Calculations on triclinic C$_{10}$H$_{13}$ClN$_3$O$_3$P (space group P-1, no. 2) with r2SCAN+rVV10 yield a main component V$_{zz}$ of the EFG tensor at P of -4.83 ×10²¹ V/m², an EFG asymmetry parameter η at the P site of 0.75, a main component V$_{zz}$ of the EFG tensor at Cl of 33.8 ×10²¹ V/m², an EFG asymmetry parameter η at the Cl site of 0.18, a Cl NQCC (absolute value) of 66.8 MHz and a position of the highest-frequency peak in the chlorine NQR spectrum of 33.6 MHz.
With r2SCAN, we obtain for monoclinic Ga$_4$La$_2$Sc$_3$ (space group P2$_1$/c, no. 14) a main component V$_{zz}$ of the EFG tensor at La of -8.04 ×10²¹ V/m², an EFG asymmetry parameter η at the La site of 0.94, a La NQCC (absolute value) of 40.0 MHz and a position of the highest-frequency peak in the lanthanum NQR spectrum of 7.77 MHz.
With r2SCAN+U, we obtain for m = 4 monophosphate tungsten bronze O$_8$PW$_2$ a main component V$_{zz}$ of the EFG tensor at P of 0.31 ×10²¹ V/m² and an EFG asymmetry parameter η at the P site of 0.64.
With r2SCAN, we obtain for LaCoAl4Si2 (space group P4/mmm) a main component V$_{zz}$ of the EFG tensor at Si of 1.52 ×10²¹ V/m² and an EFG asymmetry parameter η at the Si site of 0.00.
With r2SCAN, we obtain for triclinic Cu$_8$SiZn$_3$ (space group P1, no. 1) a main component V$_{zz}$ of the EFG tensor at Si of 0.56 ×10²¹ V/m² and an EFG asymmetry parameter η at the Si site of 0.67.
Calculations on rhombohedral CaCl$_6$Pa (space group R-3, no. 148) with r2SCAN+rVV10 yield a main component V$_{zz}$ of the EFG tensor at Ca of -0.079 ×10²¹ V/m², an EFG asymmetry parameter η at the Ca site of 0.00, a Ca NQCC (absolute value) of 0.078 MHz, a position of the highest-frequency peak in the calcium NQR spectrum of 0.017 MHz, a main component V$_{zz}$ of the EFG tensor at Cl of 4.97 ×10²¹ V/m² and an EFG asymmetry parameter η at the Cl site of 0.35.
Calculations on cubic Cl$_2$H$_6$N$_2$ (space group Pa-3, no. 205) with r2SCAN+rVV10 yield a main component V$_{zz}$ of the EFG tensor at N of 8.25 ×10²¹ V/m², an EFG asymmetry parameter η at the N site of 0.00, a N NQCC (absolute value) of 4.08 MHz, a position of the highest-frequency peak in the nitrogen NQR spectrum of 3.06 MHz, a main component V$_{zz}$ of the EFG tensor at H of 2.24 ×10²¹ V/m² and an EFG asymmetry parameter η at the H site of 0.09.
With r2SCAN, we obtain for PuIrSn (space group P-62m) a main component V$_{zz}$ of the EFG tensor at Sn of -7.05 ×10²¹ V/m² and an EFG asymmetry parameter η at the Sn site of 0.84.
With r2SCAN, we obtain for tetragonal Ge$_2$Ni$_2$Sm (space group I4/mmm, no. 139) a main component V$_{zz}$ of the EFG tensor at Ni of 0.55 ×10²¹ V/m², an EFG asymmetry parameter η at the Ni site of 0.00, a Ni NQCC (absolute value) of 2.14 MHz, a position of the highest-frequency peak in the nickel NQR spectrum of 1.07 MHz, a main component V$_{zz}$ of the EFG tensor at Ge of 8.52 ×10²¹ V/m² and an EFG asymmetry parameter η at the Ge site of 0.00.
With r2SCAN+rVV10, we obtain for BaCrC (space group P4/nmm) a main component V$_{zz}$ of the EFG tensor at Ba of -16.4 ×10²¹ V/m², an EFG asymmetry parameter η at the Ba site of 0.00, a Ba NQCC (absolute value) of 93.6 MHz, a position of the highest-frequency peak in the barium NQR spectrum of 46.8 MHz, a main component V$_{zz}$ of the EFG tensor at Cr of 9.03 ×10²¹ V/m² and an EFG asymmetry parameter η at the Cr site of 0.00.
Calculations on orthorhombic Co$_6$Ge$_6$Y (space group Immm, no. 71) with r2SCAN yield a main component V$_{zz}$ of the EFG tensor at Y of -3.77 ×10²¹ V/m² and an EFG asymmetry parameter η at the Y site of 0.20.
With r2SCAN+rVV10, we obtain for orthorhombic C$_4$H$_4$Br$_2$O$_2$ (space group Pbca, no. 61) a main component V$_{zz}$ of the EFG tensor at O of -18.4 ×10²¹ V/m², an EFG asymmetry parameter η at the O site of 0.44, an O NQCC (absolute value) of 11.4 MHz, a position of the highest-frequency peak in the oxygen NQR spectrum of 3.30 MHz, a main component V$_{zz}$ of the EFG tensor at Br of 76.4 ×10²¹ V/m² and an EFG asymmetry parameter η at the Br site of 0.02.
Calculations on monoclinic F$_9$K$_3$Sn (space group C2/c, no. 15) with r2SCAN yield a main component V$_{zz}$ of the EFG tensor at Sn of 3.10 ×10²¹ V/m² and an EFG asymmetry parameter η at the Sn site of 0.56.
With r2SCAN, we obtain for cubic Os$_4$P$_{12}$Y (space group Im-3, no. 204) a main component V$_{zz}$ of the EFG tensor at Y of 0.00 ×10²¹ V/m², a main component V$_{zz}$ of the EFG tensor at P of -5.69 ×10²¹ V/m² and an EFG asymmetry parameter η at the P site of 0.60.
With r2SCAN+U, we obtain for monoclinic Cd$_2$CuF$_9$Tl$_3$ (space group C2/m, no. 12) a main component V$_{zz}$ of the EFG tensor at Cu of 28.9 ×10²¹ V/m², an EFG asymmetry parameter η at the Cu site of 0.01, a Cu NQCC (absolute value) of 154 MHz, a position of the highest-frequency peak in the copper NQR spectrum of 76.8 MHz, a main component V$_{zz}$ of the EFG tensor at Cd of 2.27 ×10²¹ V/m² and an EFG asymmetry parameter η at the Cd site of 0.18.
With r2SCAN, we obtain for cubic C$_6$Cr$_{21}$Fe$_2$ (space group Fm-3m, no. 225) a main component V$_{zz}$ of the EFG tensor at Fe of 0.00 ×10²¹ V/m², a main component V$_{zz}$ of the EFG tensor at C of 0.54 ×10²¹ V/m² and an EFG asymmetry parameter η at the C site of 0.18.
With r2SCAN, we obtain for tetragonal AuCrPt$_2$ (space group P4/mmm, no. 123) a main component V$_{zz}$ of the EFG tensor at Cr of 1.18 ×10²¹ V/m², an EFG asymmetry parameter η at the Cr site of 0.00, a Cr NQCC (absolute value) of 4.29 MHz and a position of the highest-frequency peak in the chromium NQR spectrum of 2.15 MHz.
With r2SCAN, we obtain for Ir4Zn3Ga (space group I4/mmm) a main component V$_{zz}$ of the EFG tensor at Ga of 0.05 ×10²¹ V/m², an EFG asymmetry parameter η at the Ga site of 0.00, a Ga NQCC (absolute value) of 0.214 MHz and a position of the highest-frequency peak in the gallium NQR spectrum of 0.107 MHz.
With r2SCAN+rVV10, we obtain for C14H14CuN4O8 (space group P-1) a main component V$_{zz}$ of the EFG tensor at Cu of -4.61 ×10²¹ V/m², an EFG asymmetry parameter η at the Cu site of 0.11, a Cu NQCC (absolute value) of 24.5 MHz and a position of the highest-frequency peak in the copper NQR spectrum of 12.3 MHz.
Calculations on triclinic Mn$_2$NbNi$_3$O$_{24}$P$_6$ (space group P1, no. 1) with r2SCAN+U yield a main component V$_{zz}$ of the EFG tensor at Nb of -9.48 ×10²¹ V/m², an EFG asymmetry parameter η at the Nb site of 0.30, a Nb NQCC (absolute value) of 73.3 MHz and a position of the highest-frequency peak in the niobium NQR spectrum of 12.1 MHz.
With r2SCAN, we obtain for orthorhombic CO$_4$Sn$_2$ (space group P2$_1$2$_1$2$_1$, no. 19) a main component V$_{zz}$ of the EFG tensor at C of 2.76 ×10²¹ V/m² and an EFG asymmetry parameter η at the C site of 0.04.
Calculations on tetragonal NpSbTe (space group P4/nmm, no. 129) with r2SCAN+rVV10 yield a main component V$_{zz}$ of the EFG tensor at Sb of -43.0 ×10²¹ V/m², an EFG asymmetry parameter η at the Sb site of 0.02, a Sb NQCC (absolute value) of 565 MHz, a position of the highest-frequency peak in the antimony NQR spectrum of 170 MHz, a main component V$_{zz}$ of the EFG tensor at Te of -3.35 ×10²¹ V/m² and an EFG asymmetry parameter η at the Te site of 0.20.
With r2SCAN, we obtain for hexagonal AlBF$_2$O$_3$Ra (space group P-62c, no. 190) a main component V$_{zz}$ of the EFG tensor at B of 2.53 ×10²¹ V/m², an EFG asymmetry parameter η at the B site of 0.00, a B NQCC (absolute value) of 2.48 MHz, a position of the highest-frequency peak in the boron NQR spectrum of 1.24 MHz, a main component V$_{zz}$ of the EFG tensor at O of 6.71 ×10²¹ V/m² and an EFG asymmetry parameter η at the O site of 0.31.
With r2SCAN, we obtain for hexagonal Hg$_2$INaO$_2$ (space group P6$_2$22, no. 180) a main component V$_{zz}$ of the EFG tensor at Na of 1.32 ×10²¹ V/m², an EFG asymmetry parameter η at the Na site of 0.21, a Na NQCC (absolute value) of 3.32 MHz, a position of the highest-frequency peak in the sodium NQR spectrum of 1.67 MHz, a main component V$_{zz}$ of the EFG tensor at O of -12.9 ×10²¹ V/m² and an EFG asymmetry parameter η at the O site of 0.64.